DFT results

Calculations on a TiIrAl2(100) slab in I-4m2 (5.8 Å thick layer) with HSE06 yield a calculated energy band gap of 0.00 eV.
With mBJ, we obtain for a Hg substitutional on Au in Ba2AuInO4 in P4/mmm (1/4 substitution) a total spin magnetic moment of the cell of 1 μ_B and a highest spin moment of any atom of 0.238 μ_B.
Calculations on a Na substitutional on Sr (next to 3 Au and 4 Cu) in Sr2AuCu in P21/m (1/16 substitution) with r2SCAN yield a lattice constant a of 6.148 angstrom, a b-axis length of 4.505 angstrom, a length of lattice vector c of 8.771 angstrom, an average distance from the dopant site to its 7 nearest neighbors of 3.284 angstrom and a lattice volume change on a per-atom basis of -0.974 %.
Calculations on RbIn4 in I4/mmm with HSE06 yield a density of states N(E) averaged over approximately EF ± 0.4 eV of 0.302 states/eV per atom.
With r²SCAN+rVV10, we obtain for Ni substituting for Fe in FeRh3Al2 in P4/mmm (1 in 4) an energy of substitution of 0.34 eV.
Calculations on Fe3PdPtNi2 in P-1 with PBEsol yield an average bond length from Pd to its 12 closest atoms of 2.593 angstrom.
With TASK, we obtain for InGa6P7 in P1 a calculated maximum gap around the Fermi energy of 2.415 eV and a calculated E_LUMO − E_HOMO of 2.415 eV.
With HSE06, we obtain for an Al2C(10-10) slab in P63/mmc (13.5 Å thick layer) (remark: doubtful: it includes the strain energy of another functional's geometry) a surface energy σ of 1.28 J/m2.
With r2SCAN, we obtain for V2IrRh5 in Amm2 a heat of formation of -0.45 eV/atom.
Calculations on a (100) film of La3Ir (about 11 Å thick, with Pr for the outermost La) with PBEsol yield a density of states N(E) averaged over approximately EF ± 0.2 eV of 1.796 states/eV per atom, a spin polarization near the Fermi level of 29.22 % and a highest spin moment of any atom of 2.215 μ_B.
Calculations on HfSiSe4 in I41/a with PBEsol yield a density of states N(E) averaged over approximately EF ± 0.4 eV of 0.175 states/eV per atom.
With HSE06, we obtain for a Sr2MgAg(110) slab in P4/mmm (11.1 Å thick layer) (remark: doubtful: it includes the strain energy of another functional's geometry) a surface energy σ of 0.43 J/m2.